HfFeRhAl in No. 216, (1 1 0)-oriented surface, 10.8 Å film by LDA -> density of states within about 0.2 eV of the Fermi level 0.676 states/eV per atom, spin polarisation near the Fermi level -33.44 %, largest spin moment on one atom 1.415 μB
LaYInGa in P4mm by r²SCAN -> density of states within about 0.2 eV of the Fermi level 0.562 states/eV per atom, mean Fermi velocity 4.099 10⁵ m/s
BaInAs in No. 62, (0 0 1)-oriented surface, 9.5 Å film by r2SCAN+SOC -> density of states within about 0.2 eV of the Fermi level 0.206 states/eV per atom
Ti5Ru4Pd in P4/mmm, (101) surface, 9.0 Å film by EV93 -> density of states within about 0.2 eV of the Fermi level 0.838 states/eV per atom
RuCo2Ni2Al5 in No. 99 by HSE06 -> density of states within about 0.2 eV of the Fermi level 0.279 states/eV per atom, spin polarisation near the Fermi level -8.88 %, largest spin moment on one atom 1.250 μB
BaCo2Ge2 in No. 139, (1 0 0)-oriented surface, 4.0 Å film by HSE06 -> density of states within about 0.2 eV of the Fermi level 0.305 states/eV per atom, largest spin moment on one atom 1.677 μB
LaCuAlSi2 in No. 119, (1 0 0)-oriented surface, 4.1 Å film by r²SCAN (remark: doubtful) -> density of states within about 0.2 eV of the Fermi level 0.684 states/eV per atom
Mg2Ir3Zn3 in No. 38, (0 1 0)-oriented surface, 11.8 Å film by PBEsol -> density of states within about 0.2 eV of the Fermi level 0.546 states/eV per atom
Ru2Co3 in C2/m, (100) surface, 7.2 Å film by PBEsol -> density of states within about 0.2 eV of the Fermi level 1.678 states/eV per atom, spin polarisation near the Fermi level -14.72 %, largest spin moment on one atom 1.345 μB
La2Sb in No. 62, (0 0 1)-oriented surface, 15.7 Å film by r²SCAN -> density of states within about 0.2 eV of the Fermi level 1.120 states/eV per atom
Sr2Pd2Bi3, (100) film, about 11 Å thick (on the ordered crystal's own axes), with P for the outermost Bi by TM (remark: doubtful) -> density of states within about 0.2 eV of the Fermi level 0.320 states/eV per atom
SrMg2PtSi in No. 107, (1 0 0)-oriented surface, 6.6 Å film by r²SCAN -> density of states within about 0.2 eV of the Fermi level 0.571 states/eV per atom